Computed values

strained cells' stresses (r²SCAN+rVV10) gives ZnAlSbTe [R3m] (temperature: 600, carriers: electrons, doping: 19) a longitudinal modulus M passed to AMSET of 92 GPa.
r2SCAN gives the (3 3 1) facet of Fe3Al [Fm-3m] a surface energy σ of 2.3 J/m².
r2SCAN gives U3Co2Si7 [Cmmm] a formation energy per atom of -0.5 eV atom⁻¹.
Boltzmann equation in r²SCAN+U predicts that Gd2Ni2O5 [Cc] (temperature: 300) (remark: without scattering by spins) has an average lattice thermal conductivity at 300 K (r2SCAN+U) of 4.35 W/mK, a κ_lat along the lowest-conductivity axis (T = 300 K, BTE, r²SCAN+U) of 4.16 W/mK and a κL,max/κL,min at 300 K from the r²SCAN+U phonon BTE of 1.13.
r2SCAN gives Ag2HfF7 [Cmcm] a net magnetic moment μ of 0.0 μB/atom.
In the lab, CuAlO2 (delafossite, R-3m) shows a thermal conductivity of 3.5 W/(m K) (298 K, bulk material). Boltzmann equation in r²SCAN predicts that 2H delafossite CuAlO2 has an off-diagonal fraction κOD/κL at 300 K (BTE, r2SCAN) of 0.00 %, a κph anisotropy ratio (max/min, 300 K, r2SCAN-BTE) of 1.44, a κ_lat along the lowest-conductivity axis (T = 300 K, BTE, r²SCAN) of 55.53 W/mK, a mean relative spectral width of the phonon modes at 300 K from Boltzmann transport theory at the r²SCAN level of 1.40 % and a lattice thermal conductivity (κxx + κyy + κzz)/3 at 300 K in r2SCAN of 63.7 W/mK.
r2SCAN gives the (230) surface of ZnBeSi2N4 [Pc] (remark: may be polar) a surface energy σ of 2.5 J/m².
r²SCAN+rVV10 gives BiSb2S3 [P-3m1] a rigidity modulus of 20 GPa and a Young's modulus of elasticity of 51 GPa.